Simulation summary

At the MACE-MPA-0 (machine-learned potential) level, WTiGe2Si2 (P4mm) (remark: without LO-TO splitting) shows a top zone-centre optical mode of 296 cm^-1.

According to SevenNet-0 (machine-learned potential), the lead strontium tin oxide PbSrSn2O6 (P4/mmm) (remark: without LO-TO splitting) has a top zone-centre optical mode of 696 cm^-1.